Within r2SCAN+rVV10, GeCl₄ on clean W(110) (coverage 0.88 per nm², reacted: split into GeCl (on W) and 3 × Cl (on W), 3 Ge-Cl bonds opened) is found to have a Bader net charge of the original adsorbate of -2.29 e and an adsorption-induced work function change of -0.03 eV.